{"compound": "Be6CH4Cl12", "space_group": "#217", "system": "element: Be, hole: whole", "method": "r2SCAN, with a whole hole", "first inflection point of the Be K-edge with a full core hole [eV]": 117.7, "position of the first Be K-edge XANES peak (full core hole) [eV]": 118.0, "absorption cross-section at the first Be K-edge peak with a full core hole [Mb]": 28.18, "energy of the strongest Be K-edge peak (full core hole) [eV]": 118.0}